DFT results

According to r²SCAN on HSE06 geometries, the N-Sn pair (N_i–Sn_Si) in diamond cubic silicon (charge 0, spin 1/2, about Cs symmetry, nucleus: Si with 1 N at 1.76 Å, 3 Si at 2.32 to 2.65 Å and 1 Sn at 2.63 Å, 2.65 Å from the atom with the most spin) (remark: sensitive to the k-mesh; the isotropic part lacks core polarization) has a ²⁹Si isotropic hyperfine coupling constant of -35.5 MHz and an anisotropic HF interaction constant b for ²⁹Si (defined by A∥ = a + 2b) of -2.95 MHz.
According to DD-PBE0 on HSE06 geometries, Co on Si's site in 4H-SiC (P63mc) (4H polytype, charge -2, spin 3/2, on the hexagonal site of Si, about C3v symmetry, nucleus: Si with 4 C at 1.82 to 1.91 Å, 3.07 Å from the atom with the most spin, mean of 3 alike) (remark: the isotropic part lacks core polarization) has a ²⁹Si isotropic hyperfine coupling constant of -4.16 MHz and an anisotropic HF interaction constant b for ²⁹Si (defined by A∥ = a + 2b) of -0.51 MHz.
According to PBEsol on HSE06 geometries, Ti on Si's site in β-Si3N4 (P63/m) (charge -1, spin 1/2, about Cs symmetry, nucleus: Si with 4 N at 1.67 to 1.74 Å, 3.13 Å from the atom with the most spin) (remark: the isotropic part lacks core polarization) has a ²⁹Si isotropic hyperfine coupling constant of -18.6 MHz and an anisotropic HF interaction constant b for ²⁹Si (defined by A∥ = a + 2b) of -1.33 MHz.
At the r²SCAN on HSE06 geometries level, the vacancy-F pair (VSi–FO) in alpha-quartz silica (charge -2, spin 1/2, about C1 symmetry, nucleus: Si with 4 O at 1.61 to 1.62 Å, 4.23 Å from the atom with the most spin) (remark: HSE06, which gave the structure, may spread the hole too far; the isotropic part lacks core polarization) shows a ²⁹Si isotropic hyperfine coupling constant of -4.64 MHz and an anisotropic HF interaction constant b for ²⁹Si (defined by A∥ = a + 2b) of -0.57 MHz.